Computed values

Formula; System; Theory; Remark; Result
(100) face of molybdenum with one nitrogen atom incorporated substitutionally in its first atomic layer; off-site relaxation of N; r²SCAN+rVV10 on rescaled rev-vdW-DF2 geometries; "the same calculation in rev-vdW-DF2 missed its lab check on pure metals; metastable, as the impurity lies lower away from the site"; "substitutional impurity formation energy (μ_N set by gaseous NH3 minus 3/2 H2, μ_Mo by bulk solid Mo) -0.42 eV; ΔE_seg (this site minus the equivalent site at 4.6 Å depth) -3.14 eV"
(110) face of rhodium with one ruthenium atom incorporated substitutionally in its first atomic layer; -; RPBE on rescaled rev-vdW-DF2 geometries; the same calculation in rev-vdW-DF2 missed its lab check on pure metals; "Ru_Rh defect formation energy with chemical potentials from solid Ru and solid Rh 0.41 eV; ΔE_seg (this site minus the equivalent site at 5.2 Å depth) 0.38 eV"
W substituting for one Ru atom at a depth of 4.2 Å in Ru(0001); -; RPBE on rescaled rev-vdW-DF2 geometries; the same calculation in rev-vdW-DF2 missed its lab check on pure metals; W_Ru defect formation energy with chemical potentials from solid W and solid Ru -0.19 eV
Cu in place of one Si atom 0.6 Å below the Si-terminated hexagonal MoSi2(10-11) surface; -; rev-vdW-DF2; this method missed its lab check on pure metals; "Cu_Si defect formation energy with chemical potentials from solid Cu and solid Si 0.91 eV; ΔE_seg (this site minus the equivalent site at 4.5 Å depth) -0.18 eV"
O in place of one Pd atom 4.5 Å below the Pd(111) surface; O relaxes off the site; RPBE on rescaled rev-vdW-DF2 geometries; the same calculation in rev-vdW-DF2 missed its lab check on pure metals; substitution energy ΔE_sub (O reservoir: H2O gas minus H2, Pd reservoir: solid Pd) 3.52 eV
Br substituting for one W atom at a depth of 4.6 Å in W(100); -; BEEF-vdW on rescaled rev-vdW-DF2 geometries; "the same calculation in rev-vdW-DF2 missed its lab check on pure metals; run without spin, though it may be magnetic"; E_f(Br_W) vs. HBr(g) − 0.5 H2(g) and solid W 5.71 eV
N in place of one Si atom 1.9 Å below the Si-terminated PtSi(011) surface; axes b < a < c, N relaxes off the site; rev-vdW-DF2; "this method missed its lab check on pure metals; metastable, as a structure with a displaced host atom lies lower"; substitutional impurity formation energy (μ_N set by gaseous NH3 minus 3/2 H2, μ_Si by bulk solid Si) 3.41 eV
N in place of one Ni atom 1.6 Å below the Ni/Si-terminated NiSi(010) surface; axes b < a < c, N relaxes off the site; rev-vdW-DF2; this method missed its lab check on pure metals; "substitution energy of N for Ni (N referenced to gas-phase NH3 minus 3/2 H2, Ni to ferromagnetic bulk Ni) 1.05 eV; ΔE_seg (this site minus the equivalent site at 5.0 Å depth) -1.65 eV"
O in place of one Ti atom 4.6 Å below the Si/Ti-terminated C54-TiSi2(131) surface; axes a < b < c, O relaxes off the site; BEEF-vdW on rescaled rev-vdW-DF2 geometries; the same calculation in rev-vdW-DF2 missed its lab check on pure metals; substitution energy ΔE_sub (O reservoir: H2O gas minus H2, Ti reservoir: solid Ti) 3.62 eV
CoSi2(111) slab with one Ni atom substituted at the Co site 3.8 Å below its Si-terminated surface; -; BEEF-vdW on rescaled rev-vdW-DF2 geometries; "the same calculation in rev-vdW-DF2 missed its lab check on pure metals; the thin clean slab is slightly more stable with its upper planes slid"; substitution energy (Ni taken from ferromagnetic solid Ni, Co returned to ferromagnetic solid Co) 0.03 eV
W in place of one Ir atom 1.8 Å below the Ir(100) surface; -; r²SCAN+rVV10 on rescaled rev-vdW-DF2 geometries; "the same calculation in rev-vdW-DF2 missed its lab check on pure metals; the real surface reconstructs, unlike this one"; "W_Ir defect formation energy with chemical potentials from solid W and solid Ir -1.48 eV; ΔE_seg (this site minus the equivalent site at 3.8 Å depth) -0.54 eV"
O substituting for one Al atom at a depth of 5.8 Å in Al-terminated RuAl(100); off-site relaxation of O; BEEF-vdW on rescaled rev-vdW-DF2 geometries; the same calculation in rev-vdW-DF2 missed its lab check on pure metals; substitution energy ΔE_sub (O reservoir: H2O gas minus H2, Al reservoir: solid Al) 4.95 eV
Br_Rh in RhAl(110) (Al/Rh-terminated, site depth 4.3 Å); -; BEEF-vdW on rescaled rev-vdW-DF2 geometries; the same calculation in rev-vdW-DF2 missed its lab check on pure metals; E_f(Br_Rh) vs. HBr(g) − 0.5 H2(g) and solid Rh 6.16 eV
P substituting for one Al atom at a depth of 5.4 Å in Al-terminated Al3Ti(110); -; BEEF-vdW on rescaled rev-vdW-DF2 geometries; the same calculation in rev-vdW-DF2 missed its lab check on pure metals; substitutional impurity formation energy (μ_P set by gaseous PH3 minus 3/2 H2, μ_Al by bulk solid Al) -0.38 eV
IrSi(011) slab with one W atom substituted at the Ir site 3.5 Å below its Si-terminated surface; shortest axis b, longest axis c; rev-vdW-DF2; this method missed its lab check on pure metals; W_Ir defect formation energy with chemical potentials from solid W and solid Ir 1.64 eV
Si-terminated TaSi2(10-12) slab with one Ga atom substituted for Si in its uppermost atomic plane; -; BEEF-vdW on rescaled rev-vdW-DF2 geometries; the same calculation in rev-vdW-DF2 missed its lab check on pure metals; "substitutional impurity formation energy (μ_Ga set by gaseous GaH3 minus 3/2 H2, μ_Si by bulk solid Si) -1.09 eV; ΔE_seg (this site minus the equivalent site at 4.2 Å depth) -0.34 eV"